Calculated properties

HCOF exchanging with F3Si-OCF3; OrbMol (a learned potential, on PBE0 structures); activation barrier: 1.361 eV; energy of products relative to reactants: -0.379 eV
S_Si in the film at the a-Ti0.50Si0.50/Si interface (sample 1, site 6, neighbors: 6 Ti, 3 Si); PET-MAD (a learned potential, unrelaxed); ΔE_seg (bulk reference): -0.564 eV
oxygen on a monolayer of Pt on Ir on Pt(111) at +6% strain; PET-MAD (a learned potential); E_ads(O) at 1/4 ML: -2.46 eV; ΔE_ads(O, 1/4 → 1/2 ML): -1.98 eV; E_ads(O) from 1/2 to 1 ML: -1.10 eV; perpendicular O vibrational frequency at 1/4 ML: 363 cm⁻¹
Si⁰–Si²⁺–O diffusion pathway for sodium at the interface between (001) silicon and SiO2 (model A, entry 11: Si–Si = 2.33 Å, Si–O–Si = 138°) subjected to +4.3% strain; PET-MAD (a learned potential); energy difference for the hop (final minus initial): -1.42 eV; migration barrier E_m: 0.315 eV
B for Si in plane 3 (site 2, with 4 Si as neighbours) at a contact of amorphous Ti0.33Si0.67 on Si, sample 3; r²SCAN (VASP, relaxed); ΔE_seg (bulk reference): -0.274 eV; electron Schottky barrier shift Δφ_Bn: 0.701 eV; volume expansion caused by the dopant: -10.1 Å³
a-Ti0.50Ge0.50/Ge (contact sample 1, dopant: C_Ge, plane 2, site 2, NN: 4 Ge); r²SCAN (VASP, relaxed); ΔE_seg (bulk reference): 0.131 eV; electron Schottky barrier shift Δφ_Bn: -0.120 eV; volume expansion caused by the dopant: -39.7 Å³
(21-30) GB in Ru (model 2); LDA (VASP, on a learned potential's structure); grain boundary formation energy: 2.14 J/m²
Al_Si in the film at the a-Ti0.50Si0.50/Si interface (sample 6, site 1, neighbors: 2 Ti, 4 Si); r²SCAN (VASP, relaxed); ΔE_seg (bulk reference): -1.20 eV; electron Schottky barrier shift Δφ_Bn: 0.108 eV; volume expansion caused by the dopant: 3.25 Å³
Σ11(113) grain boundary in rhodium, modeled in a 2-fold cell with silicon replacing the host atom at the small-volume site; r²SCAN (VASP, on a learned potential's structure, coarse mesh); mean segregation energy ΔE_seg per point defect: -0.0240 eV; grain boundary formation energy: 0.465 J/m²
Σ9(114) grain boundary in Mo with substitutional O at the tight site; LDA (VASP, on a learned potential's structure); mean segregation energy ΔE_seg per point defect: -1.99 eV; grain boundary formation energy: 0.564 J/m²
O adsorbed on monolayer W on Ru(0001) under +1% strain; BEEF-vdW (Quantum ESPRESSO); E_ads(O) at 1/4 ML: -4.03 eV; work-function change Δφ at 1/4 monolayer: 0.00 eV
a (20-21) grain boundary in Ru with C for its tight atom; r2SCAN; mean segregation energy ΔE_seg per point defect: -0.0354 eV; grain boundary formation energy: 0.991 J/m²; excess volume per unit area: 0.440 Å; area-specific resistance: 0.7603 fΩ m²
second structure of the Σ = 19 (116) molybdenum grain boundary with a monovacancy at the spacious site in a cell enlarged 2-fold; r2SCAN; mean segregation energy ΔE_seg per point defect: -0.719 eV; grain boundary formation energy: 2.82 J/m²; excess volume per unit area: 0.314 Å; area-specific resistance: 0.8972 fΩ m²
O/Cu(111) system at an applied strain of +1.4%; PET-MAD (a learned potential); E_ads(O) at 1/4 ML: -2.77 eV; ΔE_ads(O, 1/4 → 1/2 ML): -1.46 eV; E_ads(O) from 1/2 to 1 ML: 0.276 eV; perpendicular O vibrational frequency at 1/4 ML: 459 cm⁻¹
Sb_Si in the film at the a-Ti0.50Si0.50/Si interface (sample 27, site 10, neighbors: 7 Ti, 1 Si); r²SCAN (VASP, relaxed, spin orbit: False); ΔE_seg (bulk reference): -0.438 eV; electron Schottky barrier shift Δφ_Bn: 0.0032 eV; volume expansion caused by the dopant: 6.56 Å³
a-Ti0.50Si0.50/Si (contact sample 14, dopant: Se_Si, plane 3, site 4, NN: 4 Si); r2SCAN; volume expansion caused by the dopant: 8.05 Å³; post-dopant-removal residual energy: 0.00027 eV; size of the volume change retained after the dopant is taken out: 0.0031 Å³
oxygen on the (0001) face of cobalt; BEEF-vdW (VASP); E_ads(O) at 1/4 ML: -2.58 eV; work-function change Δφ at 1/4 monolayer: 0.69 eV
Σ3(111) Mo grain boundary co-doped with B and C at interstitial positions 1 and 3 respectively; PET-MAD (a learned potential); mean segregation energy ΔE_seg per point defect: -1.48 eV; grain boundary formation energy: -0.953 J/m²; excess volume per unit area: 0.790 Å
Ir Σ13(134) GB with interstitial H (site 3), substitutional P (expanded site) and substitutional Si (compressed site); PET-MAD (a learned potential); mean segregation energy ΔE_seg per point defect: -0.908 eV; grain boundary formation energy: 0.534 J/m²; excess volume per unit area: 1.05 Å
O adsorbed on monolayer Al on Ti(0001) under -0.5% strain; PET-MAD (a learned potential); E_ads(O) at 1/4 ML: -5.40 eV; ΔE_ads(O, 1/4 → 1/2 ML): -5.62 eV; E_ads(O) from 1/2 to 1 ML: -6.32 eV; perpendicular O vibrational frequency at 1/4 ML: 330 cm⁻¹
Sb replacing Ge in layer 1 at an amorphous Ti0.62(Si,Ge)0.38 contact to Si0.5Ge0.5 (sample 2, site 2, nearest neighbours: 1 Ti, 1 Ge, 2 Si); r²SCAN (VASP, relaxed, spin orbit: False); ΔE_seg (bulk reference): -1.11 eV; electron Schottky barrier shift Δφ_Bn: -0.295 eV; volume expansion caused by the dopant: 16.7 Å³
O2 on the oxygen-precovered (111) surface of nickel (1/2 monolayer O); PET-MAD (a learned potential); ΔE‡(O2 dissociation): 0.00 eV; dissociative ΔE_ads of O2: -2.67 eV
Σ3(111) grain boundary in W with H at interstitial site 1; r²SCAN (VASP, on a learned potential's structure, coarse mesh); mean segregation energy ΔE_seg per point defect: -0.995 eV; grain boundary formation energy: 1.77 J/m²
Tl hopping along O-Si⁴⁺-CH2(for O) at a Si(110)/SiO2 interface, model A (around 29: Si-O-Si 143° and 157°) at -1.2% strain; r²SCAN (VASP, on a learned potential's structure, spin orbit: False); ΔE_f referenced to the same atom in the Si crystal: -1.55 eV; energy difference for the hop (final minus initial): 4.27 eV